Calculated properties

According to r2SCAN+rVV10, Tl2PmDyS4 [P2/m] has a me* of 1.00 m0.
According to r2SCAN, Zn4P6N12Se [No. 217] has a me* of 0.82 m0.